Simulation summary

We ran WC on MoAs2 [C2/m] (started as C2) (remark: doubtful: it includes the strain energy of another functional's geometry) and found that its relative energy E_rel (reference: C2/m structure) is 0.04 meV per atom.

We ran vdW-DF-C09 on LiY₂Zn₈In [Pmmm] and found that its electronic DOS in a window of about ±0.4 eV centered on the Fermi energy is 0.447 states/eV per atom.

We ran DFT-PBEsol on HfTiO4 [P-421m] (on the lattice of HfSnO4) and found that its lowest optical phonon frequency at Γ (imaginary shown as negative) is -134.6 1/cm, its average ε∞ is 6.018, its orientationally averaged refractive index in the long-wavelength limit is 2.453 and its optical anisotropy Δn (ne − no) is 0.137. Measurements on HfTiO4 (orthorhombic, Pbcn) find a refractive index of 2.2 (film, at 550 nm, annealed, XPS Hf:Ti 0.38:0.62).

When SnSi₂O₆ [C222] is calculated with DFT-PBEsol, the crystal density is 3.057 g/cm³, the nearest-neighbor distance averaged over all atoms is 1.661 angstrom, the a-axis lattice constant is 5.240 angstrom, the unit cell dimension b is 9.543 angstrom, the cell parameter along the c axis is 5.883 angstrom and the average nearest-neighbor distance at the 4-coordinate Sn site is 1.924 angstrom.